Calculated properties

## amorphous In-Ga-Zn oxide (In:Ga:Zn = 1:2:1), Zn atom (bonded to 4 O; 3.43 Å from the defect) at interstitial H (charge +1; as a hydroxyl; nearest metals Ga at 2.5 Å, Ga at 2.5 Å, In at 2.6 Å, Ga at 2.9 Å and Ga at 3.3 Å)
LAK on r2SCAN geometries results
remark: such values missed their lab check; a learned potential made the glass
⁶⁷Zn quadrupole coupling constant (C_Q): 20.2 MHz

## thermal atomic layer deposition of TiAl on the Al-terminated (110) surface of γ-TiAl with a TiBr4/AlI3/H2 pulse sequence, doses: 10 Pa for 2 s then 100 Pa for 10 s then 100 Pa for 10 s, with 5 s purges
a mean-field microkinetic model on r2SCAN+rVV10//rev-vdW-DF2 (worse than guessing on published processes) results
remark: this model missed its lab check; saturation is unsure, as dense layers rebuild the surface; the slab's lower magnetic state isn't used; no growth of TiAl; that may be false, as this functional puts deposition too far uphill; not yet steady
net Al loading per cycle at T = 100 °C: 0.00 atoms/nm²
net Ti loading per cycle at T = 100 °C: 0.00 atoms/nm²

## bare W(110), methoxo(methyl)bis(methylcyclopentadienyl)hafnium adsorbed on a full inhibitor layer of butylphosphonic acid (bound by BuPO3H2 → PC4H10O3* + ½ H2; 5.4 per nm²), 1.48 nm² cell
rev-vdW-DF2//r2SCAN+rVV10 results
remark: not checked against measurements
ΔE_ads for the molecularly adsorbed state (negative = stable): -0.55 eV

## gas-phase dissociative ionization e⁻ + ZrCl(OMe)2 → ZrCl(OMe) + OCH3⁺ (rearranged) + 2 e⁻
ωB97M-V//ωB97X-D3(BJ) results
remark: not checked against measurements; a ground state's spin is unsure
thermochemical onset at 0 K: 12.38 eV

## six-coordinate site of α-AlF3(01-12), ligand transfer F* + BCl3 → Cl* + BFCl2, which hands Cl to a top Al atom (originally bonded to 6 F; already with 2 Cl in place of as many F), 1.92 nm² slab cell
ωB97M-V//r2SCAN+rVV10 results
remark: not checked against measurements; the product has a lower form
net reaction energy including product desorption, relative to the separated reactants: 2.16 eV
ΔE_des of the gaseous product: 0.63 eV

## clean (110) facet of Mo, reaction HfCl4 → HfCl4* (between the inhibitors) at a full inhibitor layer of 3-hexyne (bound by hexyne → C6H9* + ½ H2; 3.3 per nm²), less one molecule per cell,, A = 1.54 nm², P = 10 Pa
transition-state theory on optB88-vdW//r2SCAN+rVV10 results
remark: not checked against measurements; from a constrained structure, not a true saddle; the top may be a constrained point on the way into the layer; with estimated vibrations
log k (base 10, k in s⁻¹) for the surface reaction from the adsorbed state at 250 °C: 8.4

## O on S's site in free-standing monolayer 1T-ZrS2
r2SCAN+rVV10 results
remark: a lower bound, as the guest's own compounds aren't counted; not checked against measurements
formation energy of the neutral defect under Zr-rich conditions, with μ_O referenced to O2 gas: -5.07 eV
formation energy of the neutral defect under S-rich conditions, with μ_O referenced to O2 gas: -2.47 eV

## SiMe3Cl adsorbed on bare amorphous InGaZnO4, coverage 0.86 per nm², reacted: split into SiC3H9 (on O) and Cl (on Zn), 1 Si-Cl bond opened
rev-vdW-DF2//r2SCAN+rVV10 results
remark: not checked against measurements; one small patch, and a learned potential made the glass; other products may be lower
energy of reactive adsorption from the gas phase, negative for exothermic adsorption: -2.40 eV

## Si-terminated bare CoSi2(111) surface (outermost trilayer Si-Co-Si), C atom (bonded to 2 C and N) of intact adsorbed aniline, 0.91 nm⁻² coverage
r2SCAN on r2SCAN+rVV10 geometries results
ground-state Bader charge of C: 0.18 e
Bader charge of C with the core hole (hole charge included): -0.90 e
core-hole-induced increase in the adsorbate's Bader electron count (overestimates CT): 0.61

## α-cristobalite SiO2(101) surface with 4.9 single silanol groups per nm², surface O atom (bonded to H and Si, and to In of the adsorbate; donating an H bond to O; 0.2 Å below the adsorbate-free surface's top heavy atom) beside intact adsorbed InMe3, 0.61 nm⁻² coverage
PBEsol ΔSCF on r2SCAN+rVV10 geometries results
remark: its lab check passed, but had no case like this
binding energy E_b of the oxygen 1s level with respect to the vacuum level of the surface without adsorbates (calibrated to one measured line): 538.67 eV
O 1s chemical shift referenced to the substrate's own O 1s line: 0.73 eV

## reaction Ti(CH3CH(CH3)O)4* + H* → Ti(CH3CH(CH3)O)3* + CH3CH(CH3)OH* on Si-terminated C49-TiSi2(021) (axes a < c < b)
r2SCAN+rVV10//rev-vdW-DF2 results
remark: this method puts whole depositions too far uphill
reaction energy at infinite separation of the adsorbed species: 0.79 eV

## B2 AlRu, DFT-r2SCAN optimised crystal structure
DFT (r2SCAN) results
ballistic-limit conductance per cross-sectional area, current crossing the (001) plane: 1.27 ×10¹⁵ S/m²
ballistic-limit conductance per cross-sectional area, current crossing the (110) plane: 1.36 ×10¹⁵ S/m²
ballistic-limit conductance per cross-sectional area, current crossing the (111) plane: 1.39 ×10¹⁵ S/m²